Simulation summary

Formula	Space group	Case	Theory	Remark	Computed energy band gap [eV]
Cu2YbSi2	-	slab cut parallel to the (100) plane, thickness ≈ 8 Å, Ag substituted for the outermost Cu	r2SCAN	4f levels left out	0.00
Au2CuSn3	Cmcm	(110) surface, 8.3 Å film	r2SCAN	-	0.00